Computed values

HSE06 hybrid DFT run on tetragonal Ti₄Rh₂Pt₂Cu₃AgAl₄ (I-42m) finished: calculated bandgap = 0.00 eV